DFT results

- Mg at the fcc Cu Σ7 (321)[1̄11] symmetric tilt GB, A = 0.96 nm² per solute: DFT-r2SCAN (remark: this method missed its lab check) solute binding energy at the most stable site relative to a substitutional site in bulk Cu, negative if bound -0.65 eV